First-principles data

Formula; Symmetry; System; Method; Remark; Result
CoNiAlSi2; P2_1/m, #11; -; EV93; -; average DOS within approximately ±0.4 eV of the Fermi level 0.242 states/eV per atom
In4HgSe3; P2/c, #13; -; r²SCAN; -; average DOS within approximately ±0.4 eV of the Fermi level 0.280 states/eV per atom
Mo5Ge3; I4/mcm, #140; +2.25% shear strain between [100] and [001]; LDA; -; average DOS within approximately ±0.4 eV of the Fermi level 0.672 states/eV per atom
Lu6TaO12; R-3, #148; -; vdW-DF-C09; -; average DOS within approximately ±0.4 eV of the Fermi level 0.474 states/eV per atom
Ta2Cr2AlC3; P6_3/mmc, #194; -0.5% biaxial strain in the (0001) plane; MGGAC; -; "average DOS within approximately ±0.4 eV of the Fermi level 0.216 states/eV per atom; electron spin polarization in an energy window around EF -5.55 %; maximum spin magnetic moment on a single atom 1.867 Bohr magnetons"
Ag2InH5; Cmcm, #63; -; SOGGA; -; average DOS within approximately ±0.4 eV of the Fermi level 0.121 states/eV per atom
NbCo; Pnma, #62; -; HISS; -; average DOS within approximately ±0.4 eV of the Fermi level 0.616 states/eV per atom
Ca2Cu6P5; I4/mmm, #139; -0.8% biaxial strain in the (001) plane; LDA; -; average DOS within approximately ±0.4 eV of the Fermi level 0.211 states/eV per atom
Sr3TiFe2O9; P4/mmm; +1.6% uniaxial strain along [110], other dimensions held; r²SCAN; -; "average DOS within approximately ±0.4 eV of the Fermi level 0.112 states/eV per atom; electron spin polarization in an energy window around EF 29.21 %; maximum spin magnetic moment on a single atom 3.426 Bohr magnetons; strain energy 2.666 meV per atom; σ (uniaxial, tension positive) 4.988 GPa"
Sn5Pb4Si3; P3m1, #156; +3% biaxial strain in the (11-20) plane, other dimensions held; HSE06; -; average DOS within approximately ±0.4 eV of the Fermi level 0.163 states/eV per atom
YFeCd5; P4/mmm; +1.6% biaxial strain in the (110) plane; HSE12; not the ground state; "average DOS within approximately ±0.4 eV of the Fermi level 0.433 states/eV per atom; maximum spin magnetic moment on a single atom 3.181 Bohr magnetons"
RuRh2In3; I4/mmm, #139; -; r²SCAN; -; average DOS within approximately ±0.4 eV of the Fermi level 0.301 states/eV per atom
Pt4Cu3AgSb8; P-3m1, #164; -; PBEsol; -; average DOS within approximately ±0.4 eV of the Fermi level 0.383 states/eV per atom
CoPd3In2; Cm, #8; on the lattice of CoCu3In2; HSEsol; -; "average DOS within approximately ±0.4 eV of the Fermi level 0.284 states/eV per atom; electron spin polarization in an energy window around EF -3.44 %; maximum spin magnetic moment on a single atom 1.901 Bohr magnetons"
NiRuAl3; Cmmm, #65; -; r2SCAN+rVV10; -; average DOS within approximately ±0.4 eV of the Fermi level 0.436 states/eV per atom
La4Pd3Rh; P-1; +2% biaxial strain in the (001) plane, other dimensions held; r²SCAN; -; "average DOS within approximately ±0.4 eV of the Fermi level 0.698 states/eV per atom; strain energy 9.418 meV per atom; average in-plane stress (tensile positive) 2.844 GPa"
Mn3Fe3PdNi; Cmcm, #63; -; PBEsol; -; "average DOS within approximately ±0.4 eV of the Fermi level 1.139 states/eV per atom; electron spin polarization in an energy window around EF 16.09 %; maximum spin magnetic moment on a single atom 2.844 Bohr magnetons; energy difference ΔE with respect to the C2/m ordered configuration -19.30 meV per atom"
NbCoGe; Pnma; -; PBEsol; -; average DOS within approximately ±0.4 eV of the Fermi level 0.612 states/eV per atom
Bi2Sn3As6; R3m, #160; -; r²SCAN; -; average DOS within approximately ±0.4 eV of the Fermi level 0.255 states/eV per atom
CaCoIn; Pnma, #62; on the lattice of CaRhIn; r²SCAN; -; "average DOS within approximately ±0.4 eV of the Fermi level 0.575 states/eV per atom; electron spin polarization in an energy window around EF -18.17 %; VRH shear modulus G 25.30 GPa; polycrystalline Young's modulus (Hill) 66.11 GPa; maximum spin magnetic moment on a single atom 1.840 Bohr magnetons; Poisson's ratio (Voigt–Reuss–Hill average) 0.307"
Zr3TaPt4Pd8; I4/mmm, #139; -; r²SCAN; -; average DOS within approximately ±0.4 eV of the Fermi level 0.753 states/eV per atom
Ta2TiMo9; Immm, #71; on the lattice of Hf2TiMo9; r²SCAN; -; average DOS within approximately ±0.4 eV of the Fermi level 0.543 states/eV per atom
Ru3Pd3Al5In; Cmm2, #35; -; MS-PBEl; -; average DOS within approximately ±0.4 eV of the Fermi level 0.234 states/eV per atom
Ta3Si5C8; P3m1; -; r²SCAN; -; average DOS within approximately ±0.4 eV of the Fermi level 0.253 states/eV per atom